First-principles data

KBa4Sb3O in I4/mcm / r2SCAN+rVV10 / magnetic moment: 0.00 μB/atom
InAsTe3 in P21/m, no. 11 / r2SCAN+rVV10 / energy of the cheapest swap of two unlike atoms: -0.04 eV
YHfN2 in R-3m, no. 166 / DFT-r2SCAN / shear modulus: 164 GPa / Young's modulus: 396 GPa
Ni13Al4Sb2Si2O28 in C2/m, no. 12 / r2SCAN+U (remark: the magnetic order is undecided) / largest atomic moment: 1.72 μB / magnetisation: 0.32 T / lead of parallel spins over the best other order: -2 meV per magnetic atom